r2SCAN+rVV10 predicts that TiO2 in the rutile structure ((100) film at -0.5% biaxial strain, space group Pnnm, the ideal rutile cell's axes) (remark: this method missed its lab check; r2SCAN+rVV10 missed a lab check of how strain shifts anatase's soft mode; undoped rutile TiO2 comes out much too soft) has an a-axis soft-mode frequency of 114 1/cm, a soft-mode frequency along the b axis of 123 1/cm, a soft-mode frequency along the c axis of 123 1/cm, a fraction of the a-axis ionic permittivity due to the soft mode of 0.98, a fraction of the b-axis ionic permittivity due to the soft mode of 0.98 and a proportion of the ionic dielectric response along c arising from the soft phonon of 1.

HISS gives oxygen vacancy in amorphous Ga–Zn–O (Ga:Zn = 1:1) (independent structural model 2 with 162 atoms) (remark: a learned potential made the glass; not checked against measurements; corrected for the glass's own relaxation) a long-range migration enthalpy E_m from the ground-state site, q = +2 of 2.12 eV.

rev-vdW-DF2 gives Mo(PF3) adsorbed on Mo/N-terminated β-Mo2N(001) a Bader net charge Q_ads of -0.21 e, a ΔΦ (after minus before adsorption) at one adsorbate per 1.08 nm² of 0.48 eV and a maximum harmonic vibrational wavenumber of the adsorbate of 759 1/cm.

r2SCAN + dilute-defect thermodynamics gives the point defect V_Si in NiSi (Pnma) (remark: this method missed its lab check on diffusion in compounds) an effective defect formation energy E_f,eff from the local Arrhenius slope of concentration at 300 °C, stoichiometric compound of 1.39 eV, an effective defect formation energy E_f,eff from the local Arrhenius slope of concentration at 300 °C, off-stoichiometric with 0.2 at.% excess Ni of 0.51 eV and an effective defect formation energy E_f,eff from the local Arrhenius slope of concentration at 300 °C, off-stoichiometric with 0.2 at.% excess Si of 2.63 eV.

PBE0-D3(BJ)/SMD//B3LYP-D4 with no outer waters predicts that the aqueous conversion of [SiO(H2SiO4)(OH)2]²⁻ (tetrahedral, singlet, ligand bound by 1 O, protonated at O ×2) to [Si(H2SiO4)(OH)4]²⁻ (trigonal bipyramidal, singlet, ligand bound by 1 O, protonated at O ×2) (balanced by liquid water; ligand, in any protonation state: silicate) (remark: not checked against measurements) has a standard Gibbs free energy change at 25 °C of 25.4 kJ mol⁻¹.

r2SCAN predicts that an O atom (bonded to 1 In and 2 Ga; 3.45 Å from the defect) at an O vacancy (charge 0; the missing O was bonded to 3 In and 1 Zn; nearest metals Zn at 1.6 Å, In at 2.0 Å, In at 2.3 Å, In at 2.5 Å and Zn at 3.0 Å) in amorphous-phase InGaZnO4 (remark: such values missed their lab check; a learned potential made the glass) has an oxygen-17 quadrupolar coupling C_Q of 4.42 MHz and an electric field gradient asymmetry parameter of 0.51.

rev-vdW-DF2//r2SCAN+rVV10 gives the reaction O-HfI3* + H2O + H2O → O-HfI2(OH)* + HI + H2O (co-reactant's ligand exchange; following O-H* + HfI4 → O-HfI3* + HI; the grafted Hf is bonded to one O and one OH of the surface) on hydroxylated α-cristobalite SiO2(101) with 4.9 single silanols per nm² (cell cross-section 1.63 nm² parallel to the surface) (remark: not checked against measurements) a ΔE_coads, both molecules before reaction, negative means bound of -1.64 eV and an energy of the separated products relative to the separated reactants of 0.03 eV.

r2SCAN predicts that an O atom (bonded to 1 In, 2 Ga and 1 Zn; 3.53 Å from the defect) at interstitial H (charge -1; as a hydroxyl; nearest metals Ga at 2.5 Å, Ga at 2.6 Å, Ga at 2.9 Å, Ga at 3.0 Å and Zn at 3.2 Å) in amorphous multicomponent oxide with In, Ga and Zn cations in a mole ratio of 1:2:1 (remark: such values missed their lab check; a learned potential made the glass; metals trap two of the electrons, and in HSE06 such forms are almost never as stable as charge +1) has an oxygen-17 quadrupolar coupling C_Q of -2.57 MHz and an electric field gradient asymmetry parameter of 0.21.